Simulation summary

Calculations on Ti replacing Hf neighboring Zr replacing Hf in monoclinic HfO$_2$ (P2$_1$/c, No. 14) (charge +1, spin 1/2, about C1 symmetry, nucleus: Zr with 7 O at 2.03 to 2.24 Å, part of the defect, 2.24 Å from the atom with the most spin) with PBEsol on HSE06 geometries (remark: not checked against measurements) yield a ⁹¹Zr quadrupole coupling constant C$_Q$ of -30.3 MHz.
Calculations on a periodically ordered alloy containing 1 Ge_W per 16 W lattice sites in W (Im-3m, No. 229) (charge-neutral W$_{15}$Ge cell with Pm-3m symmetry, uniaxial tensile loading along [100], all other stress components relaxed to zero) with r2SCAN meta-GGA yield an ε$_{trans}$ along [010] at ε$_{axial}$ = +15% of -4.8 %, an ε$_{trans}$ along [010] at ε$_{axial}$ = +16.2% of -5.3 % and an ε$_{trans}$ along [010] at ε$_{axial}$ = +17.5% of -5.8 %.
Calculations on a free-standing fluorite-type CeO$_2$ (Fm-3m) nanosheet with (100) faces and 6 cation layers (after adsorption of 1 HF per 29 Å² on each of the two surfaces) with one-shot HSE06 on r2SCAN+rVV10 orbitals and geometries (remark: not checked against measurements) yield a surface energy (mean of both faces, relative to the crystal and free HF at 0 K) of 0.4 J/m^2, a ΔE vs. bulk cubic (Fm-3m) fluorite plus isolated HF at 0 K of 127.2 meV per cation and a total-energy change on adsorption per HF added to the pristine slab (negative if stabilizing) of -2.012 eV.
Calculations on titanium-doped GeO$_2$ in the rutile (P42/mnm) structure (Ti on 2.08% of Ge sites, 7.5×10²⁰ Ti atoms per cm³) (periodic dopants in charge state q = 0, undoped lattice parameters from r2SCAN, w/o SOC) with TASK on r2SCAN geometries (remark: not checked against measurements) yield a mean energy of the lowest Ti d resonance in the conduction band relative to the VBM of 3.73 eV, a bottom of the lowest-lying titanium d band within the conduction band, with respect to the VBM of 3.64 eV, a top of the lowest titanium d level in the conduction band relative to the valence band maximum of 3.81 eV, a fractional occupation of the lowest Ti d level in the CB of 0.0 % and a Ti weight of the lowest Ti d level in the conduction band of 86 %.
With r2SCAN on HSE06 geometries, we obtain for a Ga-on-As antisite defect neighboring Si replacing As in GaAs (charge 0, spin 1/2, about C1 symmetry, nucleus: As with 4 Ga at 2.45 to 2.47 Å, 4.01 Å from the atom with the most spin) (remark: sensitive to the k-mesh) a C$_Q$(⁷⁵As) of -27.7 MHz and a ∫(ρ↑ − ρ↓) dV over the atom's Voronoi cell of 0.062 electrons.
With PBE0-D3(BJ)/SMD//B3LYP-D4, we obtain for the aqueous cleavage of the Si-N bond of SiF3-N(SiH3)2 (a cluster model of silicon nitride) by OH⁻ (6 further explicit waters, etchant at 1 mol/L, associative path) (remark: this method missed its lab check; the change with temperature is unreliable; ωB97M-V's Si-N barriers are far below those from measured etch rates) a per-bond log10 TST rate (rate in s⁻¹) for 1 M etchant at T = 80 °C of 1.7.
Calculations on interstitial-type O defect near the interface of an orthorhombic Hf$_{0.5}$Zr$_{0.5}$O$_2$(100) layer on non-crystalline SiO$_2$ (0.4 Å into the orthorhombic Hf0.5Zr0.5O2 from interface 1, bonded to 1 Hf + 2 O at charge +2, bonded to 1 Hf + 1 Si + 1 Zr at charge -2) with TASK (remark: one site in one model; its depth differs with its charge; the same calculation in HSE06 missed its lab check) yield an ε(+2/+1) − E$_{VBM}$ (orthorhombic Hf$_{0.5}$Zr$_{0.5}$O$_2$) of 0.13 eV.
Calculations on F absorbed interstitially just beneath the Ti$_5$Si$_3$(0001) surface with Si/Ti termination (least strongly bound atom of the F adlayer (10.4 nm⁻², 5 per cell), lowest-energy site at a depth of 2.15 to 4.3 Å, other adatoms remaining on the surface) with RPBE on rescaled rev-vdW-DF2 geometries (remark: the same calculation in rev-vdW-DF2 missed its lab check on pure metals; reference state: metastable, as a structure with one of the layer's atoms under the surface lies lower) yield an energy difference ΔE with respect to F at the surface adsorption site of -0.58 eV.
With RPBE, we obtain for a Si DB with three O nearest neighbours near the Si(001)/SiO$_2$ interface (model #2) (2.6 Å into the amorphous SiO2 from interface 1, total charge 0, reaction: Si• + HCl → Si-Cl + H) (remark: one path at one site in one model; not checked against measurements) a reaction energy at infinite separation of reactants and products of 0.81 eV.
Calculations on the etch step (*O)3SiF + H2O(g) → (*O)2SiF(OH) + *OH (H2O breaking the Si-O back bond) on low quartz SiO$_2$(10-10) with 7.6 vicinal silanols per square nanometre (1.31 nm² surface cell) with r2SCAN+rVV10 (remark: this method missed its lab check on barriers) yield an activation barrier relative to the adsorbed reactants of 1.60 eV, a transition state energy E$_{TS}$ referenced to the free reactants of 0.75 eV and a reverse barrier height of 1.09 eV.
With r2SCAN on HSE06 geometries, we obtain for Ca on Ga's site next to interstitial Li in beta-Ga2O3 (C2/m) (charge +1, spin 1/2, on the Ga site with 6 O at a mean 2.00 Å, about C1 symmetry, nucleus: O with 2 Ga at 1.91 to 2.07 Å and 1 Ca at 2.31 Å, with the most spin) a ¹⁷O nuclear quadrupole coupling e²Qq/h of -11.4 MHz and a ∫(ρ↑ − ρ↓) dV over the atom's Voronoi cell of 0.716 electrons.
Calculations on an ordered monolayer of the thiol C11H24OS (R-SH → RS* + H*, R = 11-hydroxyundecyl, H* on a surface anion) on bare rutile TiO2(110) (3.49 molecules per nm², 2 per cell) with rev-vdW-DF2 (remark: this kind of calculation missed its lab check; sensitive to the slab's thickness; such tilts were far too large; protons moved, so the layer isn't quite the equation's product) yield an average tail tilt angle from the surface normal of 56 °.
Calculations on an ordered monolayer of the carboxylic acid C3H6O2 (R-COOH → RCOO* + ½ H2, R = ethyl) on pristine Pt(111) (surface density 5 molecules per nm², 1 in each cell) with rev-vdW-DF2 yield an average number of molecule–surface bonds of 2 per molecule and a mean bond length between adsorbate O and surface Pt of 2.12 Å.
Calculations on Mg-Hf co-doped h-BN-like GaN (8.33% Mg, 8.33% Hf of cation sites), constrained to be planar (epitaxially strained to the (0001) plane of the wurtzite phase at +2% biaxial strain, single Ga$_{40}$Mg$_4$Hf$_4$N$_{48}$ SQS) with r2SCAN+rVV10 yield an average volume per cation of 22.50 Å^3, a c/a ratio of 1.455 and a mean in-plane stress (tensile positive) of -8.6 GPa.
Calculations on the reaction Co(acac)2* → Co(acac)* + acac* on Si-terminated CoSi2(111) precovered with 2.7 N(CH3)2 per nm² (1.49 nm² cell, acac: acetylacetonate) with harmonic transition-state theory on rev-vdW-DF2 (remark: this method missed its lab check on clean surfaces' barriers; may be too fast, as any rise to the separated fragments isn't counted) yield a log10 of the forward rate constant in s⁻¹ at 200 °C of 12.4, a log10 of the forward rate constant in s⁻¹ at 300 °C of 12.8, a log10 of the forward rate constant in s⁻¹ at 400 °C of 13.0 and a decadic logarithm of the reactive sticking coefficient at 300 °C in the absence of blocking by the layer of 0.0.
With transition-state theory with Eckart tunneling on r2SCAN-D4//ωB97X-D3(BJ), we obtain for the gas-phase abstraction step Ni(TMEDA)Cl$_2$ + NH$_2$ → Ni(CH$_3$N(CH$_3$)CH$_2$CHN(CH$_3$)CH$_3$)Cl$_2$ + NH$_3$ (tmeda: tetramethylethylenediamine) (remark: not checked against measurements; spin-contaminated) a base-10 logarithm of the limiting high-pressure rate constant k$_∞$ in cm³ molecule⁻¹ s⁻¹ at 100 °C of -19.6, a base-10 logarithm of the limiting high-pressure rate constant k$_∞$ in cm³ molecule⁻¹ s⁻¹ at 200 °C of -18.5, a base-10 logarithm of the limiting high-pressure rate constant k$_∞$ in cm³ molecule⁻¹ s⁻¹ at 300 °C of -17.7 and a base-10 logarithm of the limiting high-pressure rate constant k$_∞$ in cm³ molecule⁻¹ s⁻¹ at 400 °C of -17.1.